Computed values

[r²SCAN] monoclinic Cs₄In₂SeCl₉ (Cm), far configuration: closest separation of the Se atom pair = 6.459 Å
[HSE06] Ag4Cu4Ti2SeS7 (C2), close pair: closest separation of the Se atom pair = 3.916 Å
[r²SCAN] YFe4P10Se2 (Imm2), close pair: closest separation of the Se atom pair = 2.461 Å
[HSE06+D3] monoclinic Hf₉Se₂S₁₆ (C2/m), middle impurity pair: closest separation of the Se atom pair = 5.069 Å
[HSE06] monoclinic Ga₇SeN₈ (Cm), close dopant pair: closest separation of the Se atom pair = 2.626 Å